{"compound": "MgPo", "space_group": "P63mc", "method": "r2SCAN meta-GGA", "relative energy of the rock-salt form [meV per atom]": 72}
{"compound": "zinc-blende MgTe", "method": "r²SCAN+rVV10", "relative energy of the rock-salt form [meV per atom]": 36}